DFT results

r2SCAN+rVV10 gives tricarbonyl(trimethylenemethane)ruthenium adsorbed on a full inhibitor layer of (dimethylamino)trimethylsilane (bound by SiMe3(NMe2) → SiC3H9* + C2H6N*; 1.3 per nm²), less one molecule per cell, on bare C54-TiSi2(001) (1.57 nm² cell) (remark: the adsorbed molecule has taken so much charge that it has all but reacted; the slab has a lower form) a d_min(C_molecule–Si_surface) of 1.91 Å, a d_min(O_molecule–Ti_surface) of 1.89 Å, an elevation of the precursor's Ru above the highest non-hydrogen atom of the undisturbed layer of -0.9 Å and a net charge of the adsorbed molecule by Bader charge analysis of -3.71 e.